First-principles data

GaAlB2P4 (No. 38)
functional: MACE-MPA-0+D3(BJ) (machine-learned potential)
remark: without LO-TO splitting
ω_max(Γ): 492 cm-1

K2NaLiSSe (No. 25), ε_biax = -0.5% in the (100) plane
functional: r2SCAN+D3(BJ)
static relative permittivity: 8.5

MgZn2Te3 (No. 156)
functional: WC
calculated E_g (direct): 1.213 eV

MnBeZn2O4 (No. 121), uniaxial [110] strain of -2.4%, laterally clamped
functional: DFT-r2SCAN
largest single-site spin moment (m_max): 4.147 μB
energy relative to the unstrained structure: 4.755 meV/atom
uniaxial stress σ (positive in tension): -6.024 GPa

MnPtF6 (R-3)
functional: LDA+U
largest single-site spin moment (m_max): 4.588 μB

MgLa2Zn (Fm-3m)
functional: DFT-PBEsol
bulk elastic modulus: 43 GPa

HfSnS2Te2 (No. 156)
functional: rVV10
elastic stiffness c33: 30.81 GPa
elastic stiffness c44: 7.64 GPa
ν (Hill average): 0.329

Rb4SeTe (No. 166)
functional: r2SCAN+D4
wavenumber of the lowest-lying optical phonon at the Brillouin zone centre (negative if imaginary): 34.39 cm-1
average high-frequency dielectric constant: 3.168
isotropically averaged refractive index n(λ → ∞): 1.780
signed birefringence (n_ε − n_ω): 0.001

Li2TlPO4 (No. 121), uniaxially strained by -0.5% along [100]
functional: DFT-HSE06
calculated E_g: 4.51 eV

CdBePH (No. 156)
functional: DFT-PBEsol
volume: 12.9 A^3/atom

SiH3Cl (Cmc21), at 4 GPa
functional: r2SCAN+D3(BJ)
volume: 12.4 A^3/atom

A15 trimolybdenum silicide (No. 223)
functional: optB86b-vdW
remark: doubtful
average DOS within approximately ±0.2 eV of the Fermi level: 0.503 states/eV per atom